Relaxed structures from a DFT study of these cases:
- atomic P on the TiN(100) surface; 1.4 P atoms/nm²
- subsurface interstitial P under the TiN(100) surface; 1.4 P atoms/nm²
- inward diffusion of P at the TiN(100) surface; 1.4 P atoms/nm²
- outward diffusion of P at the TiN(100) surface; 1.4 P atoms/nm²
- the transition state for diffusion of P into the TiN(100) surface; 1.4 P atoms/nm²

They can include metastable forms, forms that only their symmetry keeps from distorting, and reference structures, such as a clean host or a free molecule. Many lattices were held, and may come from another functional. Learned potentials proposed many of the starting structures, and made any amorphous part.

A slab (48 N, 1 P and 48 Ti atoms), relaxed in rev-vdW-DF2 with the first 32 atoms held:
97
Lattice="8.4645 0 0 0 8.4645 0 0 0 24.1" pbc="T T F"
N 0 0 5.5
Ti 2.116 0 5.5
N 4.232 0 5.5
Ti 6.348 0 5.5
Ti 0 2.116 5.5
N 2.116 2.116 5.5
Ti 4.232 2.116 5.5
N 6.348 2.116 5.5
N 0 4.232 5.5
Ti 2.116 4.232 5.5
N 4.232 4.232 5.5
Ti 6.348 4.232 5.5
Ti 0 6.348 5.5
N 2.116 6.348 5.5
Ti 4.232 6.348 5.5
N 6.348 6.348 5.5
Ti 0 0 7.616
N 2.116 0 7.616
Ti 4.232 0 7.616
N 6.348 0 7.616
N 0 2.116 7.616
Ti 2.116 2.116 7.616
N 4.232 2.116 7.616
Ti 6.348 2.116 7.616
Ti 0 4.232 7.616
N 2.116 4.232 7.616
Ti 4.232 4.232 7.616
N 6.348 4.232 7.616
N 0 6.348 7.616
Ti 2.116 6.348 7.616
N 4.232 6.348 7.616
Ti 6.348 6.348 7.616
Ti 2.113 0.003 9.724
N 4.232 0 9.738
Ti 6.351 0.003 9.723
Ti 0 2.116 9.731
N 2.117 2.116 9.733
Ti 4.232 2.116 9.729
N 6.347 2.116 9.733
N 0 4.233 9.733
Ti 2.113 4.229 9.723
N 4.232 4.233 9.738
Ti 6.351 4.23 9.723
Ti 0 6.348 9.729
N 2.116 6.348 9.738
Ti 4.232 6.348 9.72
N 6.348 6.348 9.738
N 0 8.464 9.733
N 2.116 0 11.815
N 6.349 0 11.815
N 0 2.116 11.842
N 4.232 2.116 11.813
N 2.116 4.232 11.815
N 6.349 4.232 11.815
N 0 6.349 11.813
N 4.232 6.349 11.806
Ti 2.129 2.116 11.855
Ti 6.335 2.116 11.855
Ti 0 4.246 11.855
Ti 4.232 4.243 11.861
Ti 2.127 6.348 11.861
Ti 6.338 6.348 11.861
Ti 0 8.452 11.855
Ti 4.232 8.454 11.861
Ti 2.093 0.023 13.92
Ti 6.372 0.023 13.92
Ti 0 2.116 13.943
Ti 4.232 2.116 13.897
Ti 2.093 4.209 13.92
Ti 6.372 4.209 13.919
Ti 0 6.349 13.898
Ti 4.232 6.349 13.898
N 2.121 2.116 13.982
N 6.343 2.116 13.982
N 0 4.238 13.982
N 4.232 4.234 13.965
N 2.118 6.349 13.965
N 6.347 6.349 13.965
N 0 8.46 13.982
N 4.232 8.463 13.965
N 0 2.116 15.945
Ti 4.232 4.257 15.935
Ti 2.141 6.349 15.935
Ti 6.324 6.349 15.935
Ti 4.232 8.44 15.935
Ti 2.19 2.117 16.001
Ti 6.275 2.117 16.001
Ti 0 4.306 16.001
Ti 0 8.391 16.001
N 4.232 2.116 16.132
N 2.125 4.241 16.086
N 6.34 4.241 16.086
N 0 6.349 16.132
N 4.232 6.349 16.108
N 2.125 8.456 16.086
N 6.34 8.456 16.086
P 0 2.116 17.691

A slab (48 N, 1 P and 48 Ti atoms), relaxed in rev-vdW-DF2 with the first 32 atoms held:
97
Lattice="8.4645 0 0 0 8.4645 0 0 0 24.1" pbc="T T F"
N 0 0 5.5
Ti 2.116 0 5.5
N 4.232 0 5.5
Ti 6.348 0 5.5
Ti 0 2.116 5.5
N 2.116 2.116 5.5
Ti 4.232 2.116 5.5
N 6.348 2.116 5.5
N 0 4.232 5.5
Ti 2.116 4.232 5.5
N 4.232 4.232 5.5
Ti 6.348 4.232 5.5
Ti 0 6.348 5.5
N 2.116 6.348 5.5
Ti 4.232 6.348 5.5
N 6.348 6.348 5.5
Ti 0 0 7.616
N 2.116 0 7.616
Ti 4.232 0 7.616
N 6.348 0 7.616
N 0 2.116 7.616
Ti 2.116 2.116 7.616
N 4.232 2.116 7.616
Ti 6.348 2.116 7.616
Ti 0 4.232 7.616
N 2.116 4.232 7.616
Ti 4.232 4.232 7.616
N 6.348 4.232 7.616
N 0 6.348 7.616
Ti 2.116 6.348 7.616
N 4.232 6.348 7.616
Ti 6.348 6.348 7.616
N -0.001 0 9.739
N 2.115 2.117 9.733
Ti 4.232 2.116 9.729
N 6.348 2.117 9.731
Ti 8.464 2.118 9.729
N 0.001 4.232 9.735
Ti 2.115 4.233 9.72
N 4.233 4.232 9.731
Ti 6.351 4.234 9.738
N 2.116 6.348 9.739
Ti 4.234 6.348 9.729
N 6.348 6.35 9.735
Ti 8.463 6.347 9.725
Ti 2.115 8.464 9.719
N 4.233 8.463 9.733
Ti 6.35 8.464 9.72
N 2.115 -0.001 11.8
N 6.346 0.004 11.816
N 0 2.118 11.82
Ti 2.107 2.107 11.849
N 4.231 2.115 11.818
N 2.121 4.23 11.817
N 6.35 4.234 11.832
N 4.234 6.349 11.82
N 0.003 6.351 11.819
Ti 4.223 8.456 11.849
Ti 6.354 2.116 11.857
Ti 0.006 4.238 11.87
Ti 4.232 4.238 11.857
Ti 2.114 6.356 11.867
Ti 6.354 6.355 11.87
Ti 0.008 8.463 11.867
Ti 6.339 0.039 13.911
N 2.11 2.107 13.946
Ti 4.272 2.156 13.911
Ti 8.414 2.153 13.922
Ti 2.155 4.223 13.911
Ti 6.337 4.221 13.873
Ti 4.269 6.298 13.922
Ti 8.441 6.325 13.93
Ti 2.113 8.461 13.887
N 4.223 8.459 13.946
N 8.461 0.008 13.968
N 6.346 2.131 14.015
N 0.008 4.236 13.987
N 4.247 4.23 14.015
N 2.124 6.345 13.968
N 6.353 6.357 13.987
Ti 0.024 0.015 15.938
N 4.137 2.021 15.945
Ti 2.108 2.065 15.911
Ti 2.131 6.372 15.938
Ti 4.182 8.456 15.911
Ti 0.169 4.219 15.986
Ti 6.335 6.517 15.986
N 6.337 0.053 16.139
N 0.007 2.121 16.091
Ti 6.302 2.09 16.131
N 2.169 4.221 16.139
Ti 4.207 4.186 16.131
N 0.028 6.377 16.081
N 4.238 6.355 16.091
N 2.108 8.456 16.096
P 6.631 4.515 17.379
N 5.452 3.336 17.501

A slab (48 N, 1 P and 48 Ti atoms), relaxed in rev-vdW-DF2 with the first 32 atoms held:
97
Lattice="8.4645 0 0 0 8.4645 0 0 0 24.1" pbc="T T F"
N 0 0 5.5
Ti 2.116 0 5.5
N 4.232 0 5.5
Ti 6.348 0 5.5
Ti 0 2.116 5.5
N 2.116 2.116 5.5
Ti 4.232 2.116 5.5
N 6.348 2.116 5.5
N 0 4.232 5.5
Ti 2.116 4.232 5.5
N 4.232 4.232 5.5
Ti 6.348 4.232 5.5
Ti 0 6.348 5.5
N 2.116 6.348 5.5
Ti 4.232 6.348 5.5
N 6.348 6.348 5.5
Ti 0 0 7.616
N 2.116 0 7.616
Ti 4.232 0 7.616
N 6.348 0 7.616
N 0 2.116 7.616
Ti 2.116 2.116 7.616
N 4.232 2.116 7.616
Ti 6.348 2.116 7.616
Ti 0 4.232 7.616
N 2.116 4.232 7.616
Ti 4.232 4.232 7.616
N 6.348 4.232 7.616
N 0 6.348 7.616
Ti 2.116 6.348 7.616
N 4.232 6.348 7.616
Ti 6.348 6.348 7.616
N 0 0 9.733
Ti 0.002 2.118 9.712
N 2.117 2.118 9.738
Ti 4.233 2.121 9.735
N 6.35 2.114 9.732
N 0.002 4.232 9.734
Ti 2.125 4.234 9.737
N 4.231 4.233 9.739
Ti 6.343 4.232 9.735
Ti 0.002 6.347 9.719
N 2.116 6.349 9.738
Ti 4.23 6.34 9.737
N 6.347 6.348 9.738
Ti 2.118 8.463 9.719
N 4.232 8.463 9.734
Ti 6.347 8.463 9.712
N 2.114 0 11.804
N 0.004 2.117 11.8
N 4.233 2.115 11.807
N 2.126 4.235 11.845
Ti 4.235 4.23 11.832
N 6.35 4.231 11.807
N 4.23 6.339 11.845
N 0 6.351 11.804
N 6.347 8.461 11.8
Ti 8.464 0.001 11.854
Ti 2.12 2.12 11.871
Ti 6.348 2.116 11.854
Ti 0.007 4.235 11.864
Ti 2.119 6.346 11.864
Ti 6.344 6.344 11.871
Ti 4.229 8.458 11.864
Ti 2.127 0.026 13.893
N 8.455 0.009 13.939
Ti 0.018 2.147 13.893
Ti 4.223 2.078 13.869
N 6.363 2.101 13.939
Ti 6.386 4.242 13.869
Ti 2.103 4.257 13.946
Ti 8.438 6.337 13.893
Ti 4.207 6.361 13.947
Ti 6.317 8.447 13.893
N 2.118 2.138 13.971
N 0.008 4.246 13.975
N 6.326 6.347 13.971
N 2.095 6.369 13.961
N 4.219 8.457 13.975
N 4.253 4.211 14.264
Ti 8.435 0.029 15.91
Ti 6.473 1.991 15.902
Ti 2.013 2.11 15.943
Ti 6.354 6.452 15.943
Ti 4.214 0.022 15.95
P 4.602 3.862 15.951
Ti 8.442 4.25 15.95
Ti 1.944 6.521 15.95
N 2.093 0.08 16.123
N 0.002 2.134 16.125
N 4.301 2.204 16.074
N 6.26 4.163 16.074
N 8.384 6.371 16.123
N 6.33 8.462 16.125
N 2.02 4.293 16.256
N 4.172 6.444 16.255
Ti 3.333 5.131 17.44

A slab (48 N, 1 P and 48 Ti atoms), relaxed in rev-vdW-DF2 with the first 32 atoms held:
97
Lattice="8.4645 0 0 0 8.4645 0 0 0 24.1" pbc="T T F"
N 0 0 5.5
Ti 2.116 0 5.5
N 4.232 0 5.5
Ti 6.348 0 5.5
Ti 0 2.116 5.5
N 2.116 2.116 5.5
Ti 4.232 2.116 5.5
N 6.348 2.116 5.5
N 0 4.232 5.5
Ti 2.116 4.232 5.5
N 4.232 4.232 5.5
Ti 6.348 4.232 5.5
Ti 0 6.348 5.5
N 2.116 6.348 5.5
Ti 4.232 6.348 5.5
N 6.348 6.348 5.5
Ti 0 0 7.616
N 2.116 0 7.616
Ti 4.232 0 7.616
N 6.348 0 7.616
N 0 2.116 7.616
Ti 2.116 2.116 7.616
N 4.232 2.116 7.616
Ti 6.348 2.116 7.616
Ti 0 4.232 7.616
N 2.116 4.232 7.616
Ti 4.232 4.232 7.616
N 6.348 4.232 7.616
N 0 6.348 7.616
Ti 2.116 6.348 7.616
N 4.232 6.348 7.616
Ti 6.348 6.348 7.616
Ti 2.122 0 9.724
N 4.232 0.001 9.742
Ti 0 2.122 9.724
N 2.117 2.117 9.72
Ti 4.234 2.119 9.732
N 6.349 2.115 9.734
N 0.001 4.232 9.742
Ti 2.119 4.234 9.733
N 4.234 4.234 9.746
Ti 6.349 4.239 9.723
N 2.115 6.349 9.734
Ti 4.239 6.349 9.723
N 6.348 6.347 9.74
Ti 8.456 6.34 9.717
Ti 6.34 8.456 9.718
N 8.463 8.463 9.726
Ti 2.139 2.138 11.798
N 4.252 2.121 11.83
Ti 6.336 2.114 11.839
N 8.452 2.11 11.821
N 6.352 4.234 11.826
N 2.121 4.251 11.83
Ti 2.114 6.336 11.84
N 8.46 6.344 11.816
N 4.234 6.352 11.826
Ti 8.439 8.439 11.825
N 2.11 8.452 11.822
N 6.344 8.46 11.816
Ti 8.459 4.242 11.874
Ti 4.251 4.251 11.885
Ti 6.349 6.35 11.867
Ti 4.242 8.459 11.875
Ti 6.341 0.027 13.934
Ti 4.419 2.096 13.925
Ti 8.359 2.087 13.86
Ti 6.382 4.225 13.944
Ti 2.096 4.419 13.924
Ti 0.027 6.341 13.934
Ti 4.225 6.382 13.944
Ti 2.086 8.359 13.86
N 8.376 8.376 13.896
N 4.233 0.005 14.039
N 6.398 2.137 14.043
N 0.005 4.233 14.039
N 4.264 4.265 14.004
N 2.137 6.398 14.043
N 6.357 6.357 13.981
P 2.201 2.202 14.156
N 1.281 1.282 15.148
Ti 0.053 0.053 16.032
Ti 4.293 4.293 15.98
Ti 6.391 6.39 15.952
N 6.407 0.013 16.136
Ti 6.399 2.152 16.093
Ti 8.447 4.235 16.072
N 6.357 4.301 16.107
N 0.013 6.407 16.137
Ti 2.151 6.399 16.093
N 4.301 6.357 16.107
Ti 4.236 8.446 16.072
N 4.295 2.149 16.316
N 2.149 4.294 16.316
Ti 2.265 2.262 16.542
N 8.276 2.32 16.704
N 2.32 8.278 16.704

A slab (48 N, 1 P and 48 Ti atoms), relaxed in rev-vdW-DF2 with the first 32 atoms held:
97
Lattice="8.4645 0 0 0 8.4645 0 0 0 24.1" pbc="T T F"
N 0 0 5.5
Ti 2.116 0 5.5
N 4.232 0 5.5
Ti 6.348 0 5.5
Ti 0 2.116 5.5
N 2.116 2.116 5.5
Ti 4.232 2.116 5.5
N 6.348 2.116 5.5
N 0 4.232 5.5
Ti 2.116 4.232 5.5
N 4.232 4.232 5.5
Ti 6.348 4.232 5.5
Ti 0 6.348 5.5
N 2.116 6.348 5.5
Ti 4.232 6.348 5.5
N 6.348 6.348 5.5
Ti 0 0 7.616
N 2.116 0 7.616
Ti 4.232 0 7.616
N 6.348 0 7.616
N 0 2.116 7.616
Ti 2.116 2.116 7.616
N 4.232 2.116 7.616
Ti 6.348 2.116 7.616
Ti 0 4.232 7.616
N 2.116 4.232 7.616
Ti 4.232 4.232 7.616
N 6.348 4.232 7.616
N 0 6.348 7.616
Ti 2.116 6.348 7.616
N 4.232 6.348 7.616
Ti 6.348 6.348 7.616
N 0.004 0.004 9.724
Ti 2.122 0.01 9.717
Ti 0.009 2.123 9.718
N 2.118 2.118 9.743
Ti 4.224 2.113 9.723
N 6.349 2.115 9.737
Ti 2.113 4.224 9.723
N 4.231 4.231 9.748
Ti 6.348 4.233 9.735
N 8.464 4.232 9.741
N 2.115 6.349 9.736
Ti 4.233 6.348 9.734
N 6.346 6.346 9.715
Ti 8.462 6.345 9.725
N 4.232 8.463 9.741
Ti 6.345 8.463 9.725
Ti 0.025 0.025 11.826
N 2.119 0.006 11.819
N 6.354 0.009 11.819
N 0.006 2.118 11.819
N 4.23 2.112 11.834
Ti 6.345 2.128 11.847
N 2.112 4.229 11.834
N 6.346 4.216 11.825
Ti 2.128 6.346 11.846
N 4.216 6.346 11.825
Ti 6.327 6.328 11.791
N 0.009 6.353 11.817
Ti 4.221 0.002 11.879
Ti 2.121 2.12 11.875
Ti 0.003 4.221 11.878
Ti 4.218 4.219 11.886
Ti 6.381 0.081 13.846
Ti 0.081 6.379 13.843
N 0.079 0.079 13.898
Ti 8.444 2.121 13.94
Ti 6.363 4.023 13.917
Ti 4.023 6.363 13.92
Ti 2.12 8.444 13.941
N 2.116 2.116 13.995
Ti 4.25 2.078 13.962
N 4.199 4.2 14.007
N 8.453 4.227 14.035
Ti 2.078 4.25 13.961
N 2.043 6.339 14.049
N 4.227 8.453 14.036
N 6.338 2.043 14.052
P 6.234 6.234 14.184
N 7.15 7.14 15.173
Ti 2.112 2.11 15.967
Ti 4.254 4.26 15.982
Ti 8.428 8.43 16.013
Ti 6.313 2.018 16.107
N -0.001 2.088 16.136
N 4.205 2.116 16.127
N 2.117 4.204 16.127
Ti 8.418 4.187 16.065
Ti 2.019 6.314 16.104
Ti 4.192 8.413 16.065
N 2.089 8.463 16.137
N 6.355 4.191 16.237
N 4.178 6.352 16.231
N 6.236 0.09 16.875
N 0.089 6.237 16.892
Ti 6.562 6.539 16.911

A slab (48 N, 1 P and 48 Ti atoms), relaxed in rev-vdW-DF2 with the first 32 atoms held:
97
Lattice="8.4645 0 0 0 8.4645 0 0 0 24.1" pbc="T T F"
N 0 0 5.5
Ti 2.116 0 5.5
N 4.232 0 5.5
Ti 6.348 0 5.5
Ti 0 2.116 5.5
N 2.116 2.116 5.5
Ti 4.232 2.116 5.5
N 6.348 2.116 5.5
N 0 4.232 5.5
Ti 2.116 4.232 5.5
N 4.232 4.232 5.5
Ti 6.348 4.232 5.5
Ti 0 6.348 5.5
N 2.116 6.348 5.5
Ti 4.232 6.348 5.5
N 6.348 6.348 5.5
Ti 0 0 7.616
N 2.116 0 7.616
Ti 4.232 0 7.616
N 6.348 0 7.616
N 0 2.116 7.616
Ti 2.116 2.116 7.616
N 4.232 2.116 7.616
Ti 6.348 2.116 7.616
Ti 0 4.232 7.616
N 2.116 4.232 7.616
Ti 4.232 4.232 7.616
N 6.348 4.232 7.616
N 0 6.348 7.616
Ti 2.116 6.348 7.616
N 4.232 6.348 7.616
Ti 6.348 6.348 7.616
Ti 4.232 2.162 9.625
N 4.232 8.459 9.621
Ti 2.073 -0.001 9.74
Ti 6.392 -0.001 9.74
Ti 0 2.136 9.748
Ti 0 6.341 9.748
Ti 4.232 6.263 9.659
N 0 0.005 9.766
N 2.105 2.119 9.755
N 6.36 2.119 9.755
N 0 4.238 9.79
Ti 2.116 4.236 9.779
N 4.232 4.228 9.77
Ti 6.348 4.236 9.779
N 2.112 6.336 9.768
N 6.353 6.336 9.768
Ti 4.232 8.165 11.54
N 4.232 2.189 11.57
N 2.096 8.447 11.816
N 6.369 8.447 11.816
Ti 0 0.028 11.919
N 0 2.152 11.924
Ti 2.026 2.154 11.875
Ti 6.438 2.154 11.875
N 2.117 4.246 11.94
N 6.347 4.245 11.94
N 4.232 6.269 11.909
N 0 6.377 11.886
Ti 0 4.264 11.979
Ti 4.232 4.289 12.043
Ti 2.098 6.36 11.957
Ti 6.366 6.36 11.957
P 4.232 1.309 12.975
Ti 2.223 0.172 13.961
Ti 6.242 0.172 13.961
Ti 0 6.478 14.025
N 0 0.108 14.078
Ti 0 2.208 14.117
N 0 4.341 14.113
Ti 2.155 4.311 14.085
Ti 6.309 4.311 14.085
N 2.115 6.479 14.099
Ti 4.232 6.46 14.147
N 6.349 6.479 14.099
N 4.232 4.395 14.201
N 2.088 2.272 14.329
N 6.377 2.272 14.329
N 4.232 0.14 14.618
Ti 4.232 2.452 14.763
Ti 0 0.1 16.074
Ti 0 4.403 16.102
Ti 2.072 6.491 16.094
Ti 6.392 6.491 16.094
N 0 6.485 16.214
N 2.069 0.116 16.345
N 6.395 0.116 16.345
N 0 2.249 16.333
Ti 2.04 2.248 16.314
Ti 6.424 2.248 16.314
N 2.084 4.405 16.347
N 6.38 4.405 16.347
Ti 4.232 4.47 16.293
N 4.232 6.489 16.388
Ti 4.232 0.112 16.472
N 4.232 2.205 16.759

A slab (48 N, 1 P and 48 Ti atoms), relaxed in rev-vdW-DF2 with the first 32 atoms held:
97
Lattice="8.4645 0 0 0 8.4645 0 0 0 24.1" pbc="T T F"
N 0 0 5.5
Ti 2.116 0 5.5
N 4.232 0 5.5
Ti 6.348 0 5.5
Ti 0 2.116 5.5
N 2.116 2.116 5.5
Ti 4.232 2.116 5.5
N 6.348 2.116 5.5
N 0 4.232 5.5
Ti 2.116 4.232 5.5
N 4.232 4.232 5.5
Ti 6.348 4.232 5.5
Ti 0 6.348 5.5
N 2.116 6.348 5.5
Ti 4.232 6.348 5.5
N 6.348 6.348 5.5
Ti 0 0 7.616
N 2.116 0 7.616
Ti 4.232 0 7.616
N 6.348 0 7.616
N 0 2.116 7.616
Ti 2.116 2.116 7.616
N 4.232 2.116 7.616
Ti 6.348 2.116 7.616
Ti 0 4.232 7.616
N 2.116 4.232 7.616
Ti 4.232 4.232 7.616
N 6.348 4.232 7.616
N 0 6.348 7.616
Ti 2.116 6.348 7.616
N 4.232 6.348 7.616
Ti 6.348 6.348 7.616
N 0 0.001 9.742
Ti 2.125 0.006 9.737
N 4.232 0.003 9.729
Ti 6.339 0.006 9.737
Ti 0 2.124 9.722
N 2.116 2.116 9.747
Ti 4.232 2.107 9.728
N 6.348 2.117 9.747
N 0 4.235 9.741
Ti 2.112 4.229 9.723
N 4.232 4.23 9.722
Ti 6.353 4.229 9.723
Ti 0 6.344 9.726
N 2.114 6.35 9.727
Ti 4.232 6.356 9.726
N 6.351 6.35 9.727
N 2.111 0.004 11.831
Ti 4.232 0.012 11.811
N 6.354 0.004 11.831
N 0 2.126 11.829
N 4.232 2.12 11.844
N 2.111 4.231 11.821
Ti 4.232 4.201 11.822
N 6.353 4.231 11.821
Ti 2.089 6.338 11.841
N 4.232 6.332 11.763
Ti 6.375 6.337 11.841
N 0 6.352 11.832
Ti 0 0.001 11.869
Ti 2.107 2.129 11.887
Ti 6.357 2.129 11.887
Ti 0 4.244 11.868
Ti 4.232 6.155 13.749
Ti 1.961 0.021 13.896
Ti 6.503 0.021 13.896
Ti 0 2.122 13.947
Ti 2.139 4.263 13.942
Ti 6.325 4.263 13.942
N 0 0.002 14.047
N 2.101 2.138 14.016
N 6.363 2.138 14.016
Ti 4.232 2.236 13.971
N 4.232 4.196 14.002
N 0 4.257 13.989
Ti 0 6.375 13.954
N 2.107 6.355 13.993
N 6.357 6.355 13.993
P 4.232 8.414 14.267
N 4.232 7.121 15.45
Ti 2.05 2.154 16.004
Ti 6.415 2.154 16.004
Ti 0 4.337 15.962
Ti 0 8.396 16.046
N 0 2.171 16.132
Ti 4.232 4.206 16.134
N 2.088 4.256 16.094
N 6.377 4.256 16.093
N 0 6.369 16.13
Ti 2.391 6.367 16.088
Ti 6.074 6.366 16.088
N 2.093 0.06 16.302
N 6.372 0.06 16.302
N 4.232 2.198 16.326
Ti 4.233 0.25 16.605
N 4.232 5.854 17.151

A slab (48 N, 1 P and 48 Ti atoms), relaxed in rev-vdW-DF2 with the first 32 atoms held:
97
Lattice="8.4645 0 0 0 8.4645 0 0 0 24.1" pbc="T T F"
N 0 0 5.5
Ti 2.116 0 5.5
N 4.232 0 5.5
Ti 6.348 0 5.5
Ti 0 2.116 5.5
N 2.116 2.116 5.5
Ti 4.232 2.116 5.5
N 6.348 2.116 5.5
N 0 4.232 5.5
Ti 2.116 4.232 5.5
N 4.232 4.232 5.5
Ti 6.348 4.232 5.5
Ti 0 6.348 5.5
N 2.116 6.348 5.5
Ti 4.232 6.348 5.5
N 6.348 6.348 5.5
Ti 0 0 7.616
N 2.116 0 7.616
Ti 4.232 0 7.616
N 6.348 0 7.616
N 0 2.116 7.616
Ti 2.116 2.116 7.616
N 4.232 2.116 7.616
Ti 6.348 2.116 7.616
Ti 0 4.232 7.616
N 2.116 4.232 7.616
Ti 4.232 4.232 7.616
N 6.348 4.232 7.616
N 0 6.348 7.616
Ti 2.116 6.348 7.616
N 4.232 6.348 7.616
Ti 6.348 6.348 7.616
N 4.232 0 9.701
Ti 6.355 0 9.723
Ti -0.001 2.122 9.722
N 2.117 2.116 9.741
Ti 4.232 2.129 9.732
N 6.347 2.118 9.748
N -0.001 4.233 9.741
Ti 2.109 4.23 9.731
N 4.231 4.234 9.723
Ti 6.353 4.232 9.731
Ti 0.002 6.34 9.727
N 2.117 6.345 9.727
Ti 4.231 6.338 9.728
N 6.348 6.347 9.742
N 0.001 8.462 9.745
Ti 2.111 8.463 9.729
Ti 4.236 0.005 11.731
N 6.361 0 11.824
N 0.001 2.116 11.824
N 4.229 2.129 11.829
N 2.108 4.228 11.831
Ti 4.237 4.234 11.824
N 6.346 4.235 11.832
N 0.003 6.342 11.833
Ti 2.115 6.346 11.833
N 4.233 6.348 11.835
N 2.109 8.457 11.831
Ti 2.113 2.108 11.874
Ti 6.352 2.122 11.894
Ti 8.453 4.231 11.867
Ti 6.354 6.343 11.874
Ti 0 8.462 11.88
Ti 6.508 0 13.938
Ti 8.463 2.099 13.94
Ti 4.215 2.305 13.934
Ti 6.293 4.244 13.944
Ti 2.146 4.26 13.946
Ti 1.982 8.4 13.939
N 2.1 2.11 13.984
N 6.349 2.137 14.012
N 8.446 4.221 13.978
Ti 4.186 6.189 13.964
Ti 0.054 6.341 13.952
N 2.111 6.325 14.031
N 6.375 6.343 13.989
N 0.014 8.451 14.019
P 4.244 0.025 14.064
N 4.226 4.245 14.053
Ti 2.091 2.092 15.965
Ti 6.341 2.143 15.995
N 1.992 4.11 15.97
Ti 8.449 4.215 15.951
Ti 6.365 6.356 15.968
N 4.359 6.46 16.017
Ti 0.016 8.439 16.02
N 8.451 2.112 16.129
N 6.385 0.015 16.214
N 4.214 2.156 16.229
N 6.337 4.251 16.151
N 0.024 6.314 16.155
Ti 4.263 0.036 16.283
N 2.118 8.441 16.252
Ti 4.118 4.328 16.387
Ti 2.209 6.248 16.361
N 3.151 5.281 17.683
